DFT results

PBEsol predicts that cubic AgNdNi4 (space group F-43m) has a ρ_calc of 9.771 g/cc and an avg. NN distance rNN of 2.576 Å.
PBEsol gives BaRhCl6 (space group R-3m) (remark: without LO-TO splitting) a highest optical phonon frequency at Γ of 342 cm-1.